Computed values

AuNi8La3 (space group Cm), neutral missing La atom (v_La) (next to 4 La and 12 Ni), 36-atom supercell, elemental reference states | PBEsol | defect formation enthalpy ΔHf: 1.63 eV
NiPt7 (space group Fm-3m), Ag replacing Ni (Ag_Ni), 1 in every 4 substituted | r2SCAN | electronic DOS in a window of about ±0.4 eV centered on the Fermi energy: 1.203 states/eV per atom | spin polarization near EF: -21.86 % | M_tot per cell: 8.115 μ_B | maximum site-projected spin moment: 1.148 μ_B
Pd5RuNb2 (space group Pbam), neutral missing Ru atom (v_Ru), 32-atom supercell, elemental reference states | OFR2 (remark: doubtful: it includes the strain energy of another functional's geometry) | defect formation enthalpy ΔHf: 2.45 eV
ordered Ba0.5Sr1.5Zn (space group C2/m) | PET-OMat-S (machine-learned potential) | mean atomic volume: 41.9 Å3/atom
Y2MgCa (space group P4/mmm), (110)-oriented surface, 5.3 Å slab | PBEsol | electronic DOS in a window of about ±0.2 eV centered on the Fermi energy: 1.343 states/eV per atom
Zn3AuAgRh (space group I4/mmm) | r2SCAN+SOC | heat of formation: -0.28 eV atom⁻¹
Al5Ga2N7 (space group C2/m), (100)-oriented surface, 9.1 Å slab | HSE12s (remark: doubtful: the cells may differ in a second way, such as a distortion that only some of them made, so their differences needn't come from the stated change) | conduction band minimum below the vacuum level: 2.36 eV
CoCuS2, (11-20) slab, ~12 Å thick, indexed on the ordered crystal's axes, outermost Co replaced by Cd | r2SCAN | electronic DOS in a window of about ±0.2 eV centered on the Fermi energy: 0.475 states/eV per atom